orthorhombic Mo8WNb3 in Immm, orthorhombic; r2SCAN; mean Bader atomic volume of niobium 14.5 Å^3; mean Bader atomic volume of tungsten 17.9 Å^3; mean Bader atomic volume of molybdenum 16.6 Å^3
monoclinic UAg2Sr2Se5 in C2/m, monoclinic; r2SCAN+rVV10; E_form -1.45 eV/atom